Simulation summary

Q: What does r2SCAN give for a (1 1 0) slab of Ru-Al compound RuAl8 (space group I4/mmm) (11.9 Å film)?
A: The DOS near EF (about ±0.2 eV) is 0.461 states/eV per atom.

Q: What does r2SCAN give for the (110) surface of MnAuAg (space group I4mm) (7.1 Å film)?
A: The DOS near EF (about ±0.2 eV) is 0.464 states/eV per atom, the spin polarisation of the electronic states near the Fermi level is -19.49 % and the maximum site-projected spin moment is 4.471 μB.

Task: estimate the r2SCAN result for the (001) surface of Ta6Cr5Mn (space group Immm) (6.5 Å film).
Answer: DOS near EF (about ±0.2 eV) 0.804 states/eV per atom and maximum site-projected spin moment 2.561 μB

Task: estimate the PBEsol result for a (100)-cut slab of yttrium hafnium antimonide YHfSb (about 8 Å thick (on the ordered crystal's own axes)).
Answer: DOS near EF (about ±0.2 eV) 1.200 states/eV per atom

Q: What does r2SCAN give for a (11-20) slab of Co-Pt-Ni compound Co4PtNi3 (space group R3m) (6.3 Å film)?
A: The DOS near EF (about ±0.2 eV) is 0.898 states/eV per atom, the spin polarisation of the electronic states near the Fermi level is -64.88 % and the maximum site-projected spin moment is 2.130 μB.

Task: estimate the HLE17 result for a (0 1 0) slab of scandium gold selenide Sc4AuSe3 (space group P2/c) (7.7 Å film).
Answer: DOS near EF (about ±0.2 eV) 1.141 states/eV per atom

Task: estimate the HSE06 result for a freestanding sheet of tin selenide Sn3Se4 (space group R-3m) (2 layers) (remark: doubtful).
Answer: DOS near EF (about ±0.2 eV) 0.358 states/eV per atom

Q: What does r2SCAN give for a (0 0 1) slab of cobalt nickel silicide CoNiSi (space group Pnma) (14.0 Å film)?
A: The DOS near EF (about ±0.2 eV) is 0.836 states/eV per atom.

Q: What does AM05 give for a (11-20) slab of Mn-Cu-Ga compound MnCuGa (space group P-6m2) (8.1 Å film)?
A: The DOS near EF (about ±0.2 eV) is 0.710 states/eV per atom, the spin polarisation of the electronic states near the Fermi level is -47.03 % and the maximum site-projected spin moment is 3.346 μB.

Task: estimate the PBEsol result for a (110)-cut slab of Ta-Mn-Ru compound Ta3MnRu2 (about 9 Å thick, with Fe for the outermost Mn) (remark: doubtful).
Answer: DOS near EF (about ±0.2 eV) 0.875 states/eV per atom

Q: What does r2SCAN give for the (101) surface of Sc4ZrNi5 (space group P4/mmm) (6.1 Å film)?
A: The DOS near EF (about ±0.2 eV) is 0.722 states/eV per atom.

Task: estimate the r2SCAN result for a (0 0 1) slab of Ir-Al compound IrAl2 (space group Cmcm) (7.1 Å film).
Answer: DOS near EF (about ±0.2 eV) 0.427 states/eV per atom

Task: estimate the r2SCAN+SOC result for the Ti-Mo compound TiMo3 (space group Fm-3m).
Answer: DOS near EF (about ±0.2 eV) 0.777 states/eV per atom and average vF 5.674 10⁵ m/s

Task: estimate the PBEsol result for the (11-20) surface of CoAl5 (space group P-3m1) (8.4 Å film) (remark: doubtful).
Answer: DOS near EF (about ±0.2 eV) 0.576 states/eV per atom

Q: What does PBEsol give for a (1 0 1) slab of Hf-Zr-Co compound Hf4ZrCo5 (space group P4/mmm) (9.2 Å film)?
A: The DOS near EF (about ±0.2 eV) is 0.927 states/eV per atom, the spin polarisation of the electronic states near the Fermi level is -8.25 % and the maximum site-projected spin moment is 0.828 μB.

Task: estimate the r2SCAN result for a (110)-cut slab of La-Sc compound La2Sc (about 10 Å thick, with Ag for the outermost La).
Answer: DOS near EF (about ±0.2 eV) 1.188 states/eV per atom

Q: What does rev-vdW-DF2 give for the hafnium selenide Hf3Se4 (space group C2/m)?
A: The DOS near EF (about ±0.2 eV) is 0.499 states/eV per atom.

Q: What does r2SCAN+SOC give for the (100) surface of V7Pt (space group I4/mmm) (8.4 Å film)?
A: The DOS near EF (about ±0.2 eV) is 1.006 states/eV per atom.

Task: estimate the PBEsol result for the (110) surface of Ir4Co5 (space group I4/mmm) (11.0 Å film).
Answer: DOS near EF (about ±0.2 eV) 1.555 states/eV per atom, spin polarisation of the electronic states near the Fermi level -23.57 % and maximum site-projected spin moment 1.507 μB

Task: estimate the rVV10 result for a freestanding sheet of titanium vanadium selenide Ti2VSe6 (space group C2/m) (2 layers).
Answer: DOS near EF (about ±0.2 eV) 0.517 states/eV per atom, spin polarisation of the electronic states near the Fermi level 64.38 % and maximum site-projected spin moment 1.117 μB

Q: What does r2SCAN+rVV10 give for the (10-10) surface of YNiIn (space group P-62m) (6.4 Å film) (remark: doubtful)?
A: The DOS near EF (about ±0.2 eV) is 1.026 states/eV per atom.

Q: What does r2SCAN give for the (0001) surface of Sr3RhN3 (space group P63/m) (7.9 Å film)?
A: The DOS near EF (about ±0.2 eV) is 0.802 states/eV per atom.

Task: estimate the PBEsol result for delafossite PdCoO2(11-20) (space group R-3m) (4.2 Å film).
Answer: DOS near EF (about ±0.2 eV) 0.827 states/eV per atom, spin polarisation of the electronic states near the Fermi level -32.73 % and maximum site-projected spin moment 1.534 μB

Task: estimate the HISS result for a (1 0 0) slab of Ag-Cu-Al compound AgCu4Al2 (space group I4/mmm) (6.0 Å film) (remark: doubtful: the cells may differ in a second way, such as a distortion that only some of them made, so their differences needn't come from the stated change).
Answer: DOS near EF (about ±0.2 eV) 0.258 states/eV per atom

Task: estimate the PBEsol result for a (1 1 0) slab of Mo-Pt compound Mo5Pt4 (space group I4/mmm) (11.8 Å film).
Answer: DOS near EF (about ±0.2 eV) 1.075 states/eV per atom

Task: estimate the MS1 result for a (1 0 0) slab of nickel tin antimonide Ni2SnSb (space group Pmmn) (11.9 Å film).
Answer: DOS near EF (about ±0.2 eV) 0.560 states/eV per atom

Q: What does PBEsol give for a (1 0 0) slab of Pt-In compound Pt3In (space group I4/mmm) (4.1 Å film)?
A: The DOS near EF (about ±0.2 eV) is 0.987 states/eV per atom.

Task: estimate the r2SCAN+D3(BJ) result for the platinum nickel sulfide PtNiS4 (space group P2/m).
Answer: DOS near EF (about ±0.2 eV) 0.270 states/eV per atom

Q: What does r2SCAN give for a (11-20) slab of Ba-Hf-Au-Ga compound BaHfAu2Ga2 (space group P-6m2) (6.7 Å film)?
A: The DOS near EF (about ±0.2 eV) is 0.477 states/eV per atom.

Q: What does r2SCAN+SOC give for a (1 1 1) slab of scandium indium nitride Sc6In2N (space group Fm-3m) (5.1 Å film)?
A: The DOS near EF (about ±0.2 eV) is 1.359 states/eV per atom.

Task: estimate the PBEsol result for a (10-10) slab of Zr-Pd-Sn compound ZrPdSn (space group P63/mmc) (12.1 Å film).
Answer: DOS near EF (about ±0.2 eV) 0.737 states/eV per atom

Q: What does BEEF-vdW give for a (100)-cut slab of La-Au-Ga-Al compound LaAuGaAl2 (about 9 Å thick ({100} on the underlying tetragonal axes), with Zn for the outermost Al)?
A: The DOS near EF (about ±0.2 eV) is 0.589 states/eV per atom.